Computed values

* MgF₂ surface with (110) orientation, ligand transfer F* + Si(CH3)3(NMe2) → NMe2* + SiF(CH3)3, which hands NMe2 to a top Mg atom (originally bonded to 5 F), periodic surface cell, 1.58 nm² in area: RPBE//r2SCAN+rVV10 (remark: not checked against measurements) E_ads before reaction (negative = bound) 0.27 eV, net reaction energy including product desorption, relative to the separated reactants 1.72 eV, reaction energy before product desorption, relative to the separated reactants 2.00 eV, energy to desorb the gaseous product -0.28 eV
* hydroxylated bixbyite In₂O₃(111) (3.4 bridging OH nm⁻²), reaction O-H* + Ta(NMe2)5 → O-Ta(NMe2)4* + HNMe2 (first ligand exchange), slab model with a 1.78 nm² lateral cell: RPBE//r2SCAN+rVV10 (remark: not checked against measurements) E_ads before reaction (negative = bound) 0.89 eV, overall reaction energy, from separated reactants to separated products -0.02 eV, E(separated products, best site found) − E(separated reactants) -0.14 eV
* H-terminated Si(110) (one H per surface Si atom), etch step (*Si)(*SiH)2SiI + HI(g) → (*Si)(*SiH)SiI2 + *SiH2 (HI breaking the Si-Si chain bond), simulation box with 1.25 nm² in-plane area: RPBE//r2SCAN+rVV10 (remark: not checked against measurements) adsorption energy E_ads before reaction (negative = exothermic) 0.03 eV, ΔE_rxn from isolated reactants to product 2.24 eV, reaction energy at the most favourable site found (product relative to separated reactants) 2.02 eV
* H-passivated Ge(111), reaction SnCl2(g) + H* → SnHCl2* (insertion in a surface bond) at a surface Ge atom, slab model with a 1.25 nm² lateral cell: HSE06-D3(BJ)//r2SCAN+rVV10 with a CCSD(T) cluster correction (remark: not checked against measurements) E_ads before reaction (negative = bound) -0.59 eV, energy of reaction, from isolated reactants to product -0.73 eV
* bare Ti(0001), reaction AlMe3 → AlMe2* + Me* (dissociative adsorption), 1.19 nm² cell: RPBE//r2SCAN+rVV10 (remark: not checked against measurements; its electronic state is in doubt; r2SCAN+rVV10's magnetism here may be an artefact) E_ads before reaction (negative = bound) -1.02 eV, reaction energy relative to the separated reactants, product at the best site found -1.71 eV
* uncovered GaAs (110) crystal face, etch step CH3F(g) → CH3 (on 1 As) + F (on 1 Ga) (CH3F breaking its C-F bond), simulation box with 1.35 nm² in-plane area: r2SCAN+rVV10 (remark: not checked against measurements) adsorption energy E_ads before reaction (negative = exothermic) -0.46 eV, ΔE_rxn from isolated reactants to product -1.54 eV
* β-Si₃N₄(0001) surface with 6.0 NH₂/nm² and 6.0 NH/nm², reaction N-Ti(NH2)2(NMe2)* + NH3 → N-Ti(NH2)3* + HNMe2 (co-reactant's ligand exchange; following N-H* + Ti(NMe2)4 → N-Ti(NMe2)3* + HNMe2 and then N-Ti(NMe2)3* + NH3 → N-Ti(NH2)(NMe2)2* + HNMe2 and then N-Ti(NH2)(NMe2)2* + NH3 → N-Ti(NH2)2(NMe2)* + HNMe2; the grafted Ti is bonded to one NH of the surface), simulation box cross-sectional area: 1.50 nm2: r2SCAN+rVV10 (remark: not checked against measurements) adsorption energy E_ads of the reactant (negative = exothermic) -0.53 eV, energy of the separated products relative to the separated reactants 0.31 eV, ΔE (separated reactants → adsorbed products, before desorption) 0.09 eV, energy of desorption of the volatile reaction product 0.22 eV
* Si₀.₅Ge₀.₅(100)-(2×1), with one Cl on each dimer atom, etch step Cl(g) → Cl (on its neighbour Si), with none of the surface's bonds parted (the first reaction of Cl• near the Si-Si back bond of (*Ge)(*GeCl)(*Si)SiCl), periodic surface cell, 1.22 nm² in area: r2SCAN+rVV10 (remark: not checked against measurements; one random arrangement of the alloy; without the halogen atom's spin-orbit coupling) E_ads before reaction (negative = bound) -0.31 eV
* fluorinated α-Al₂O₃(0001), θ(F) = 10.2 nm⁻², ligand transfer F* + HCOOH → HCOO* + HF, which hands HCOO to a top Al atom (originally bonded to 2 O and 2 F), periodic surface cell, 1.37 nm² in area: r2SCAN+rVV10 (remark: not checked against measurements; the starting site has a lower form) E_ads before reaction (negative = bound) -1.73 eV, net reaction energy including product desorption, relative to the separated reactants -0.37 eV, reaction energy before product desorption, relative to the separated reactants -1.39 eV, energy to desorb the gaseous product 1.02 eV
* bare anatase TiO₂(101), reaction Si2Cl6 → SiCl3* + SiCl3* (dissociative adsorption; SiCl3 = trichlorosilyl), simulation box cross-sectional area: 1.16 nm2: r2SCAN+rVV10 (remark: not checked against measurements) adsorption energy E_ads of the reactant (negative = exothermic) -0.86 eV, reaction energy ΔE_r with respect to the isolated reactants -0.97 eV, ΔE from the isolated reactants to the product at the lowest-energy site found -1.05 eV
* H-terminated Ge(001)-(2×1), reaction BH3(g) + H* → BH2* + H2(g) (exchange with a surface group; the two bonds swap partners) at a surface Sn atom next to Ge, slab model with a 2.56 nm² lateral cell: ωB97M-V//r2SCAN+rVV10 with a CCSD(T) cluster correction (remark: not checked against measurements) E_ads before reaction (negative = bound) -0.71 eV, overall reaction energy, from separated reactants to separated products 0.06 eV, reaction energy ΔE, separated reactants → adsorbed products (before desorption) 0.05 eV, desorption energy of the volatile product 0.01 eV
* ZnF₂ surface with (110) orientation, ligand transfer F* + BBr3 → Br* + BFBr2, which hands Br to a top Zn atom (originally bonded to 5 F), periodic surface cell, 1.65 nm² in area: r2SCAN+rVV10 (remark: not checked against measurements) E_ads before reaction (negative = bound) -1.58 eV, reaction energy before product desorption, relative to the separated reactants -1.28 eV, reaction energy from the separated reactants to the separated products, in the surface's lowest form found -1.11 eV
* Mo(110) with a 0.5 ML p(2×1) O overlayer in threefold hollow sites, reaction SiH3(NiPr2) → SiH3* + NiPr2* (dissociative adsorption), slab model with a 1.12 nm² lateral cell: RPBE//r2SCAN+rVV10 (remark: not checked against measurements) E_ads before reaction (negative = bound) 0.88 eV, energy of reaction, from isolated reactants to product 2.25 eV, reaction energy relative to the separated reactants, product at the best site found 1.07 eV
* hydroxylated bixbyite Y₂O₃(111) (3.1 bridging OH nm⁻²), reaction O-H* + TiCl4 → O-TiCl3* + HCl (first ligand exchange), slab model with a 1.94 nm² lateral cell: HSE06-D3(BJ)//r2SCAN+rVV10 (remark: not checked against measurements) E_ads before reaction (negative = bound) -3.56 eV, E(separated products, best site found) − E(separated reactants) -2.42 eV, reaction energy ΔE, separated reactants → adsorbed products (before desorption) -2.76 eV
* bare monoclinic HfO2(001), etch step Cl2(g) → Cl (on 1 Hf and 1 O) + Cl (on 2 Hf), with the surface's Hf-O formed, and Hf-O parted (Cl2 breaking its Cl-Cl bond), 1.06 nm² cell: HSE06-D3(BJ)//r2SCAN+rVV10 (remark: not checked against measurements; the surface is metastable, as it has a lower form) E_ads before reaction (negative = bound) -0.70 eV, reaction energy referenced to the separated reactants -2.00 eV
* SnF₄ surface with (001) orientation, ligand transfer F* + AlCl2(CH3) → Cl* + AlFCl(CH3), which hands Cl to a top Sn atom (originally bonded to 6 F), periodic surface cell, 1.65 nm² in area: ωB97M-V//r2SCAN+rVV10 (remark: not checked against measurements) E_ads before reaction (negative = bound) -1.25 eV, net reaction energy including product desorption, relative to the separated reactants -0.60 eV, reaction energy before product desorption, relative to the separated reactants -1.69 eV, energy to desorb the gaseous product 1.09 eV
* α-cristobalite SiO₂(101) with 4.9 Q3 silanols (single Si-OH) per nm², reaction O-ZnMe* + H → O-Zn* + CH4 (ligand's removal by a hydrogen atom; following O-H* + ZnMe2 → O-ZnMe* + CH4; the grafted Zn is bonded to one O of the surface), slab model with a 1.63 nm² lateral cell: ωB97M-V//r2SCAN+rVV10 with a CCSD(T) cluster correction (remark: not checked against measurements) E_ads before reaction (negative = bound) 0.00 eV, overall reaction energy, from separated reactants to separated products -1.36 eV, reaction energy ΔE, separated reactants → adsorbed products (before desorption) -1.53 eV, desorption energy of the volatile product 0.18 eV
* otherwise bare InN(10-10), reaction H2O(g) + CH3* → OH* + CH4(g) (exchange with a surface group; the molecule's H atom bonds to the surface group's C atom, and the rest of the molecule stays on the surface) at a surface In atom, with an H-terminated N neighbour, 1.61 nm² supercell: rev-vdW-DF2//r2SCAN+rVV10 (remark: not checked against measurements) E_ads before reaction (negative = bound) -0.74 eV, overall reaction energy, from separated reactants to separated products -0.67 eV, reaction energy ΔE, separated reactants → adsorbed products (before desorption) -0.87 eV, desorption energy of the volatile product 0.19 eV
* clean (110)-oriented AlAs surface, reaction PH2C(CH3)3(g) → PHC(CH3)3* + H* (dissociative adsorption; PHC(CH3)3 goes to the Al atom and H to the As atom) at two bonded surface atoms (bare Al and bare As), simulation box cross-sectional area: 1.36 nm2: r2SCAN+rVV10 (remark: not checked against measurements) adsorption energy E_ads of the reactant (negative = exothermic) -1.42 eV, reaction energy ΔE_r with respect to the isolated reactants -0.54 eV
* hydroxylated wurtzite ZnO(0001), with 5.6 bridging OH per nm², reaction O-H* + SiH(NMe2)3 → O-SiH(NMe2)2* + HNMe2 (first ligand exchange), 1.08 nm² cell: RPBE//r2SCAN+rVV10 (remark: not checked against measurements; a more strongly bound state lies off this path; the polar slab has an unscreened field) E_ads before reaction (negative = bound) 1.04 eV
* SiC (4H polytype, (11-20) face, H-covered), reaction SiH4(g) + H* → SiH3* + H2(g) (exchange with a surface group; the molecule's Si atom gives one of its own H atoms to the leaving group, and takes the surface's) at a surface Si atom, simulation box cross-sectional area: 1.07 nm2: HSE06-D3(BJ)//r2SCAN+rVV10 (remark: not checked against measurements) adsorption energy E_ads of the reactant (negative = exothermic) -0.26 eV, energy of the separated products relative to the separated reactants 0.04 eV, ΔE (separated reactants → adsorbed products, before desorption) 0.03 eV, energy of desorption of the volatile reaction product 0.01 eV
* clean β2(2×4) reconstruction of InAs(001), reaction Zn(CH3)2(g) → ZnCH3* + CH3* (dissociative adsorption; ZnCH3 goes to the As atom and CH3 to the In atom) at a threefold atom at the trench's edge and the dimer atom that it bears (bare In and bare As), slab model with a 2.96 nm² lateral cell: RPBE//r2SCAN+rVV10 (remark: not checked against measurements) E_ads before reaction (negative = bound) 0.34 eV, energy of reaction, from isolated reactants to product -0.34 eV
* otherwise clean GaN(10-10), reaction NH3(g) + CH3* → NH2* + CH4(g) (exchange with a surface group; the molecule's H atom bonds to the surface group's C atom, and the rest of the molecule stays on the surface) at a surface B atom next to N, a neighbouring N bears H, 1.32 nm² cell: HSE06-D3(BJ)//r2SCAN+rVV10 (remark: not checked against measurements) E_ads before reaction (negative = bound) -1.66 eV, overall reaction energy, from separated reactants to separated products -0.62 eV, reaction energy ΔE, separated reactants → adsorbed products (before desorption) -0.94 eV, desorption energy of the volatile product 0.31 eV
* GaN(0001) with every top Ga atom capped, three in four by OH and one in four by H₂O, reaction O-H* + WF6 → O-WF5* + HF (first ligand exchange), slab model with a 1.05 nm² lateral cell: HSE06-D3(BJ)//r2SCAN+rVV10 (remark: not checked against measurements; other bonds change too; the polar slab has an unscreened field) E_ads before reaction (negative = bound) -1.71 eV, overall reaction energy, from separated reactants to separated products -0.95 eV, reaction energy ΔE, separated reactants → adsorbed products (before desorption) -1.42 eV, desorption energy of the volatile product 0.46 eV
* Al₀.₅Ga₀.₅N(10-10) surface without adsorbates, reaction Ga(CH3)3(g) → Ga(CH3)2* + CH3* (dissociative adsorption; Ga(CH3)2 goes to the N atom and CH3 to the Ga atom) at two bonded surface atoms (bare Ga and bare N), slab model with a 1.27 nm² lateral cell: HSE06-D3(BJ)//r2SCAN+rVV10 (remark: not checked against measurements; one random arrangement of the alloy) E_ads before reaction (negative = bound) -2.19 eV, energy of reaction, from isolated reactants to product -2.87 eV
* AlN(10-10) surface, no adsorbates or surface termination groups, reaction MeOH → OMe* + H* (dissociative adsorption), slab model with a 0.93 nm² lateral cell: rev-vdW-DF2//r2SCAN+rVV10 (remark: not checked against measurements) E_ads before reaction (negative = bound) -1.47 eV, energy of reaction, from isolated reactants to product -2.90 eV
* clean (111)A surface of InP with 2×2 reconstruction, reaction CBr4(g) → CBr3* + Br* (dissociative adsorption; CBr3 goes to the P atom and Br to the In atom) at two bonded surface atoms (bare In and bare P), slab model with a 1.80 nm² lateral cell: rev-vdW-DF2//r2SCAN+rVV10 (remark: not checked against measurements) E_ads before reaction (negative = bound) -0.50 eV, energy of reaction, from isolated reactants to product -1.13 eV